{"formula": "wurtzite AlN", "sg": "P6₃mc, No. 186", "case": "zirconium-on-aluminum substitution adjacent to hydrogen in an interstitial position, charge +1, spin 1/2, about Cs symmetry, nucleus: Al with 4 N at 1.88 to 1.90 Å, 3.92 Å from the atom with the most spin, mean of 2 alike", "xc": "r2SCAN on HSE06 geometries", "remark": "this charge is never the stable one; the isotropic part lacks core polarization", "²⁷Al Fermi contact coupling A_iso [MHz]": 27.6, "²⁷Al dipolar hyperfine coupling b (A_∥ = a_iso + 2b) [MHz]": 3.30}
{"formula": "hafnium zirconium oxide HfZrO₄", "sg": "Pc, No. 7", "case": "silicon-on-hafnium substitution adjacent to a tantalum-on-hafnium substitution, polar orthorhombic phase, Hf and Zr in alternate (001) planes, charge 0, spin 1/2, about C1 symmetry, nucleus: O with 2 Zr at 2.08 to 2.13 Å and 1 Ta at 2.14 Å, 2.14 Å from the atom with the most spin", "xc": "DD-PBE0 on HSE06 geometries", "remark": "this charge is never the stable one", "isotropic ¹⁷O hyperfine constant A_iso [MHz]": 1.19, "¹⁷O dipolar hyperfine coupling T (A∥ = a_iso + 2T) [MHz]": -4.31, "electric quadrupole interaction constant eQV_zz/h of O-17 [MHz]": 0.97, "site spin magnetisation (Voronoi-cell integration) [electrons]": 0.041}
{"formula": "amorphous gallium-zinc oxide (5:1 Ga:Zn)", "case": "Zn atom (bonded to 4 O; 2.75 Å from the defect) at interstitial H (charge -1; as a hydroxyl; nearest metals Ga at 2.4 Å, Ga at 2.5 Å, Zn at 2.8 Å, Ga at 2.9 Å and Ga at 3.0 Å)", "xc": "r²SCAN", "remark": "such values missed their lab check; a learned potential made the glass; metals trap two of the electrons; includes a lasting rearrangement of the glass; the sign means little, as η is near 1", "⁶⁷Zn quadrupole coupling constant (C_Q) [MHz]": -14.3, "quadrupolar asymmetry parameter η_Q": 0.95}
{"formula": "amorphous-phase GeSe", "case": "reaction Ge-Se + NH3 → Ge-NH2 + H-Se of one molecule with one Ge-Se bond, at one 2.4 Å bond picked as typical, with the attacked Ge bonded to 4 Se, and the leaving Se to 2 Ge at an angle of 98° to the bond", "xc": "r2SCAN+rVV10", "remark": "barely checked against measurements; a learned potential made the glass; probably about 0.2 eV too low, to judge by coupled cluster on molecules; a higher saddle may lie on the way", "relative TS energy ΔE_TS (w.r.t. the gas-phase reactant and guest-free glass) [eV]": 1.63}